Calculated properties

crystal & symmetry & case & functional & result \\
\hline
Ca$_3$Co$_3$Fe$_2$O$_{12}$ & I4$_1$/acd, No. 142 & - & r²SCAN+U & bulk modulus 140 GPa \\
Cs2VF5 & P4/mmm & - & r²SCAN+U & net magnetic moment μ 0.00 μB/atom \\
NbSe2Br2 & C2/m & - & r²SCAN+rVV10 & net magnetic moment μ 0.00 μB/atom \\
YMg2Ga & Cmcm & - & r2SCAN & largest site-resolved magnetic moment 0.10 Bohr magnetons; saturation magnetic polarisation J$_s$ 0.04 T; magnitude of the spin polarization at the Fermi level 1 %; energy by which FM order is favored over the best competing order 8 meV per magnetic atom \\
Sr$_2$CePtO$_6$ & C2/m, No. 12 & - & r2SCAN & crystal density 7.11 g cm⁻³; E$_{compound}$ − E$_{competing}$ phases 6 meV/atom; cohesive energy (E$_{coh}$) 5.64 eV per atom \\
CrO & C2/m, No. 12 & transition: Néel & r²SCAN+U fit to orders, Monte Carlo & Néel temperature from energy mapping 397 K \\
PtTa$_2$Se$_7$ & C2/m, No. 12 & - & r2SCAN & crystal density 7.78 g cm⁻³; E$_{compound}$ − E$_{competing}$ phases 0 meV/atom; cohesive energy (E$_{coh}$) 4.65 eV per atom; density of states at the Fermi level 0.10 per eV per atom \\
GdYAl2O6 & P21/m & - & r2SCAN & formation enthalpy -3.61 eV per atom \\